{"formula": "Hf3Re2Zn", "sg": "P4/mmm", "xc": "DFT (r2SCAN)", "Bader volume averaged over Hf sites [Å³]": 13.7, "Bader volume averaged over Re sites [Å³]": 23.1, "Bader volume averaged over Zn sites [Å³]": 19.0}
{"formula": "Sc10Sn3Te3", "sg": "P-62m", "xc": "DFT (r2SCAN)", "Bader volume averaged over Sc sites [Å³]": 14.5, "Bader volume averaged over Sn sites [Å³]": 38.3, "Bader volume averaged over Te sites [Å³]": 36.3}
{"formula": "LaMgAg4Al2", "sg": "R-3m", "xc": "DFT (r2SCAN)", "Bader volume averaged over La sites [Å³]": 23.7, "Bader volume averaged over Mg sites [Å³]": 5.7, "Bader volume averaged over Ag sites [Å³]": 25.3, "Bader volume averaged over Al sites [Å³]": 14.9}
{"formula": "SrCaPd2", "sg": "P4/mmm", "xc": "DFT (r2SCAN)", "Bader volume averaged over Sr sites [Å³]": 18.1, "Bader volume averaged over Ca sites [Å³]": 14.3, "Bader volume averaged over Pd sites [Å³]": 30.7}
{"formula": "Pa2O4Te", "sg": "R-3m", "xc": "DFT (r2SCAN)", "Bader volume averaged over Pa sites [Å³]": 15.8, "Bader volume averaged over O sites [Å³]": 10.7, "Bader volume averaged over Te sites [Å³]": 32.9}
{"formula": "GdCu3(OH)6Cl3", "sg": "P-3m1", "xc": "r2SCAN+U", "Bader volume averaged over Gd sites [Å³]": 14.5, "Bader volume averaged over Cu sites [Å³]": 10.2, "Bader volume averaged over O sites [Å³]": 12.9, "Bader volume averaged over H sites [Å³]": 2.2, "Bader volume averaged over Cl sites [Å³]": 29.9}
{"formula": "palladium tetrafluoride (PdF4)", "sg": "Fdd2", "xc": "DFT (r2SCAN)", "Bader volume averaged over Pd sites [Å³]": 10.6, "Bader volume averaged over F sites [Å³]": 13.0}
{"formula": "La2Pt3AuGe4", "sg": "P-4m2", "xc": "DFT (r2SCAN)", "Bader volume averaged over La sites [Å³]": 21.2, "Bader volume averaged over Pt sites [Å³]": 23.2, "Bader volume averaged over Au sites [Å³]": 22.0, "Bader volume averaged over Ge sites [Å³]": 16.0}